Simulation summary

We ran r2SCAN on cubic Mn$_2$WAl (space group Fm$\bar{3}$m) and found that its shear modulus is 80 GPa and its Young's modulus is 204 GPa.
When orthorhombic indium(I) bromide (110) with a tetragonal Si$_3$Ge(112) [diamond structure (110)] overlayer is calculated with r²SCAN+rVV10 with HSE06 band edges, the valence offset (film less substrate) is -0.179 eV and the conduction offset (film less substrate) is -0.660 eV.
We ran r²SCAN+rVV10 with HSE06 band edges on platinum(001)/cubic perovskite-structured potassium magnesium fluoride (110) and found that its electron barrier is 4.25 eV.
When rock-salt magnesium oxide (100)/zinc-blende aluminum antimonide (100), lattice match 2 is calculated with r²SCAN+rVV10, the work of separation is 0.669 J/m², the shortest distance across is 1.85 Å and the interface dipole is -2.44 eV.
When a bilayer with hafnium disulfide on top of platinum dioxide is calculated with r²SCAN+rVV10 with HSE06 band edges (remark: this method failed a lab check: barrier for holes), the hole barrier from the lower sheet into the upper is -1.31 eV.
We ran r²SCAN+rVV10 on zirconium(0001)/fluorite-structured calcium fluoride (111) and found that its spacing is 2.45 Å.
We ran r²SCAN+rVV10 on trigonal zirconium disulfide (0001)/orthorhombic calcium orthostannate (010) and found that its work of separation is 0.863 J/m², its shortest distance across is 2.02 Å and its interface dipole is 3.08 eV.
We ran r²SCAN+rVV10 on cubic strontium chloride (110)/tetragonal copper gallium diselenide (110), lattice match 2 and found that its work of separation is 0.299 J/m², its shortest distance across is 2.26 Å and its interface dipole is -1.28 eV.
When tetragonal lanthanum oxychloride (001)/cubic barium stannate (100) is calculated with r²SCAN+rVV10, the work of separation is 0.625 J/m², the shortest distance across is 2.68 Å and the interface dipole is -0.809 eV.
When the interface between AuSi and a-Al$_2$O$_3$ is calculated with r²SCAN with HSE06 band edges (remark: a learned potential made the glass; doubtful), the hole barrier is 4.00 eV.
We ran r²SCAN+rVV10 with HSE06 band edges on Fm-3m Au(111) on P-3m1 MgI2(0001), fit 2 (remark: this method failed a lab check: a barrier's change between two metals on one substrate) and found that its electron barrier is 1.92 eV and its hole barrier is 2.21 eV.
We ran r²SCAN+rVV10 with HSE06 band edges on a film of tetragonal ditungsten boride (101) on tetragonal tin dioxide (101) (remark: this method failed a lab check: a barrier's change between two metals on one substrate) and found that its electron barrier is -0.0499 eV and its hole barrier is 2.90 eV.
When P63/mmc V2AlC(0001) on P63/m Si3N4(10-10), fit 2 is calculated with r²SCAN+rVV10, the shortest distance across is 2.03 Å and the interface dipole is -0.553 eV.
We ran r2SCAN on KBeAs (space group C2/m) and found that its shear modulus is 14 GPa and its Young's modulus is 36 GPa.
We ran r²SCAN+rVV10 on tetragonal niobium arsenide (103)/cubic zinc sulfide (110), lattice match 2 (remark: this method failed a lab check: work of separation) and found that its work of separation is 0.601 J/m².
When P-3m1 SnSe2(0001) on R-3 CrCl3(0001) is calculated with r²SCAN+rVV10, the work of separation is 0.200 J/m², the shortest distance across is 3.50 Å and the interface dipole is -0.00438 eV.